Calculated properties

AlCl3 on aluminum-terminated γ-TiAl(110) with a pre-existing iodine coverage of 6.6 atoms per nm², surface cell area 1.37 nm²
functional: optB88-vdW//rev-vdW-DF2
remark: may include a further rebuilding of the surface; a rough estimate, and no saddle; the path's top lies elsewhere
ΔE_pen of the molecule through the layer, relative to the free gas-phase molecule: 1.46 eV